Computed values

NaBiSTe (space group R3m, no. 160) by HSE06 -> calculated electronic band gap 2.0 eV